DFT results

[HSE06 ΔSCF on r2SCAN geometries] alpha-Al2O3, C–vacancy complex (C_O–v_O), charge 0, atom: O with 4 Al at 1.78 to 2.15 Å, 2.6 Å from the defect (remark: such values missed their lab check): change in oxygen 1s binding energy from its perfect-crystal value = -0.98 eV
[B2GP-PLYP-D3(BJ)//ωB97X-D3(BJ)] gas-phase DI process e⁻ + SO(OH) → 2e⁻ + SO⁺ + OH (remark: not checked against measurements): thermochemical onset at 0 K = 13.09 eV
[PBE0-D3(BJ)/SMD//B3LYP-D4] the aqueous cleavage of the Si-N bond of Si(NHSiH3)(NH2)2-NH2 (a cluster model of silicon nitride) by OH⁻, 3 further explicit waters, etchant at 1 mol/L, associative path (remark: this method missed its lab check; the change with temperature is unreliable; ωB97M-V's Si-N barriers are far below those from measured etch rates): per-bond log10 TST rate (rate in s⁻¹) for 1 M etchant at T = 80 °C = 1.7
[LAK on r2SCAN geometries] a-InGaZnO (In:Ga:Zn = 5:1:3), O atom (bonded to 3 In and 1 Zn; 2.77 Å from the defect) (the 3rd highest in coupling of 3 such) at interstitial H (charge -1; as H on metal; nearest metals In at 2.0 Å, In at 2.0 Å, Zn at 2.4 Å, Zn at 2.8 Å and In at 3.6 Å) (remark: such values missed their lab check; a learned potential made the glass; usually not the lowest form at this charge): ¹⁷O QCC (C_Q) = -2.37 MHz
[HSE06 hybrid DFT] oxygen vacancy near the a-SiO2/a-InGaZnO4 interface, distance to interface 2 = 5.6 Å, in a-SiO2, Si coordination number 2 (remark: one site in one model): net spin polarization N↑ − N↓ in charge state 0 = 0.00 Bohr magnetons, closest Si–Si distance across the vacancy at charge 0 = 2.35 Å
[PBEsol ΔSCF on r2SCAN+rVV10 geometries] monoclinic HfO2(-111) hydroxylated to 2.3 bridged and 2.3 terminal OH groups/nm², C atom (bonded to 3 H and Si; one of 2 alike) of intact adsorbed SiMe2(NMe2)2, coverage 0.76 × 10¹⁴ cm⁻² (remark: its lab check passed, but had no case like this): binding energy E_b of the carbon 1s level with respect to the vacuum level of the surface without adsorbates (calibrated to one measured line) = 289.45 eV
[r2SCAN on PBEsol geometries] TaN (tantalum nitride) (space group P-6m2), Si randomly substituted for Ta, concentration 6% on the tantalum sublattice, 2.9 per 100 sites overall: approximate relative contribution of tantalum to the PDOS at E_F = 85 %, approximate relative contribution of nitrogen to the PDOS at E_F = 13 %, approximate relative contribution of silicon to the PDOS at E_F = 1 %
[r2SCAN + T-matrix and Boltzmann transport] ZnInGaO4 (zinc indium gallium oxide) (space group R3m), Zn-site As, ordered cell, defect charge +3, defect density 1e20 cm⁻³, scattering by free carriers not included (remark: this method missed its lab check on dopants that give free carriers; the defect's scattering is probably a little low; the real, disordered material conducts heat much less well): mean phonon-defect scattering rate τ⁻¹ at 0.5 THz from the force-constant perturbation V_K alone = 0.16 ns⁻¹, mean phonon-defect scattering rate τ⁻¹ at 1 THz from the force-constant perturbation V_K alone = 3.2 ns⁻¹, mean phonon-defect scattering rate τ⁻¹ at 1.5 THz from the force-constant perturbation V_K alone = 27 ns⁻¹, mean phonon-defect scattering rate τ⁻¹ at 2 THz from the force-constant perturbation V_K alone = 140 ns⁻¹, mean phonon-defect scattering rate τ⁻¹ at 3 THz from the force-constant perturbation V_K alone = 88 ns⁻¹, mean phonon-defect scattering rate τ⁻¹ at 4 THz from the force-constant perturbation V_K alone = 120 ns⁻¹
[GGA-PBEsol] InP (indium phosphide), vacancy-mediated Al diffusion on the In sublattice, path: the lowest for long-range travel, charge -3 (remark: the same calculation in r2SCAN missed its lab check): lowest eigenvalue of the saddle-point elastic dipole tensor relative to the orientation-averaged ground state (positive for lattice expansion) = -4.1 eV, middle principal value of the elastic dipole difference between the transition state and the orientational average of the ground state, positive for expansion = -2.1 eV, largest principal value of the saddle-point elastic dipole tensor relative to the orientationally averaged ground-state dipole tensor (positive for lattice expansion) = 3.7 eV
[r2SCAN+rVV10] bare RuAl(110), surface Al atom (bonded to 6 Ru and 3 Al, and to Cl of the adsorbate; level with the adsorbate-free surface's top heavy atom; one of 2 alike) beside reacted Cl2 (split into 2 × Cl (on Al and Ru)), coverage 1.00 per nm² (remark: other products may be lower): length of the shortest aluminum–ruthenium bond = 2.53 Å, maximum Al–Ru bond length = 2.72 Å, length of the shortest aluminum–aluminum bond = 2.89 Å, max. Al-Al bond distance = 3.00 Å, d(Al–Cl_ads) = 2.38 Å
[HISS] F on O's site in amorphous Ga-Zn oxide (Ga:Zn = 2:1), at an O site originally bonded to Ga at 1.89 Å, Ga at 1.93 Å, Ga at 1.96 Å, Fermi level at the conduction band minimum, against ½F2 and ½O2 (remark: a learned potential made the glass; not checked against measurements; one site in one model; includes a lasting rearrangement of the glass): E_f (q = -1) = -0.93 eV
[PBEsol ΔSCF on r2SCAN+rVV10 geometries] (2×2)-O_hcp/Ru(0001) at θ_O = 0.25, C atom (bonded to 3 H and Ga; C-Ga 1.97 Å; one of 2 alike) of intact adsorbed GaMe3, coverage 0.99 × 10¹⁴ cm⁻² (remark: its lab check passed, but had no case like this; at best metastable, as a reacted form is lower): carbon 1s electron binding energy below the Fermi level after calibration against a single experimental peak = 282.87 eV
[GGA-PBEsol] Al/Ta co-substituted rutile TiO2 (1 Al and 1 Ta per 8 f.u., each replacing one Ti), (001) epilayer, -2% biaxial strain, most stable atomic arrangement identified, sp. gr. Cm, ideal rutile crystal axes chosen so that a ≤ b (remark: not checked against measurements): length of lattice vector a = 4.500 Å, length of lattice vector b = 4.500 Å, lattice parameter c = 2.989 Å, cell volume per formula unit = 30.27 Å³, maximum deviation from 90° of the angles between lattice vectors = 0.2 deg
[ωB97X-D3(BJ)] gaseous MoCl4(NMe2)⁺, singlet, cation of: tetrachloro(dimethylamido)molybdenum: q_Hirshfeld(Mo) = 0.80 e, least positive Hirshfeld charge at a single Cl center = -0.10 e, most positive chlorine Hirshfeld atomic charge = 0.00 e, Hirshfeld charge on the NMe2 ligand = 0.40 e
[ωB97M-V without VV10//ωB97X-D3(BJ)] gaseous V(NH2)4, name: tetraamidovanadium: μ_tot = 0.01 D
[r2SCAN+rVV10] antipolar Pbca ZrO2 (211) slab in vacuum (5 cation layers), lattice allowed to relax in the film plane, areas evaluated as cut, nothing adsorbed, axes of the 10.1 × 5.3 × 5.1 Å cell (remark: not checked against measurements): mean cation–anion bond length in cation layer 1 (numbered from the surface, average of the two faces) = 2.118 Å, mean cation–anion bond length in cation layer 2 (numbered from the surface, average of the two faces) = 2.140 Å, mean cation–anion bond length in cation layer 3 (numbered from the surface, average of the two faces) = 2.141 Å
[PBEsol on rescaled r2SCAN geometries] intermetallic NiAl (space group Pm-3m), freestanding 1.07 nm (111) film, 13-atomic-layer slab, Al termination on both surfaces, ordered Cl overlayer adsorbed on the upper one at a coverage of 7.1 atoms/nm², 300 K, current ∥ [1-21] (remark: not checked against measurements): Sharvin conductance per unit width with E_F shifted by -0.2 eV = 11.1 G₀/nm, Sharvin conductance per unit width with E_F shifted by -0.1 eV = 9.42 G₀/nm, Sharvin conductance per unit width with E_F shifted by +0.1 eV = 10.2 G₀/nm, Sharvin conductance per unit width with E_F shifted by +0.2 eV = 9.69 G₀/nm
[PBE0-D3(BJ) on r2SCAN+rVV10 geometries] BPSG oxide with atomic ratios B/Si = 3/14 and P/Si = 2/14 (simulation cell Si28B6P4O75), reaction B-O + H2 → B-H + H-O of one molecule with one B-O bond, for one 1.35 Å bond taken as typical, with O (linking 1 B and 1 Si at 142°) displaced from the attacked B (3-fold coordinated by O) (remark: the glass is a bond-switching model): computed band gap at Γ of the host cell before the molecule is added = 7.81 eV, computed E_g (supercell, Γ, pre-reaction complex) = 7.86 eV, computed Γ-point band gap of the cell at the transition state = 7.74 eV, computed E_g (supercell, Γ, product state) = 7.77 eV
[HSE06 hybrid DFT] β-Ga2O3, N in an interstitial position, total spin moment of 2 μB in the +1 charge state and 1 μB in the 0 charge state, with a metastable structure in the +1 charge state (remark: the host also self-traps holes; such values missed their lab check): emission FWHM at 0 K for hole capture in charge state 0 = 0.57 eV
[r2SCAN meta-GGA] an SnS-type monolayer of GeS, in a form with the cell's two metals shifted opposite ways, on the polar form's lattice (remark: not checked against measurements): energy difference ΔE relative to the polar phase = 251.57 meV per 4-atom cell
[harmonic transition-state theory on rev-vdW-DF2] the reaction CH2CNC* → CH2C* + CN* on Ir(111) (remark: this method missed its lab check on barriers): log₁₀ of the forward rate constant k_f (s⁻¹) at 200 °C = 7.0, log₁₀ of the forward rate constant k_f (s⁻¹) at 300 °C = 8.2, log₁₀ of the forward rate constant k_f (s⁻¹) at 400 °C = 9.0, 300 °C reverse rate constant per site at unit coverages, log10(k/s⁻¹) = 3.2
[optB86b-vdW] a 5-layer stack of WS2 in AbA BcB AbA BaB CbC stacking, sites lettered from the bottom, anions in capitals (remark: not checked against measurements): mean electrostatic potential at the atomic positions in layer 2 referenced to that in layer 1 (bottom layer counted first) = -48.8 mV, mean electrostatic potential at the atomic positions in layer 3 referenced to that in layer 2 (bottom layer counted first) = 56.2 mV, mean electrostatic potential at the atomic positions in layer 4 referenced to that in layer 3 (bottom layer counted first) = 0.5 mV, mean electrostatic potential at the atomic positions in layer 5 referenced to that in layer 4 (bottom layer counted first) = 49.7 mV
[GGA-PBEsol] bismuth- and tantalum-doped TiO2 anatase (1 Bi and 1 Ta in place of titanium in 8 formula units), lowest-energy configuration found, relaxed to zero stress, space group P1, parent anatase axes with a ≤ b, single domain at 0 K and constant strain (remark: the same calculation in r2SCAN+rVV10 missed its lab check; the cell is polar, so this may be a frozen ferroelectric's response): min. principal dielectric constant (static) = 25.9, intermediate principal component of the diagonalized static dielectric tensor = 50.5, max. principal static k-value = 57.5
[ωB97M(2)//PBE0-D3(BJ)] gas-phase reaction CuBr2 → CuBr + Br: DH_298 (bond dissociation enthalpy) = 197.0 kJ mol⁻¹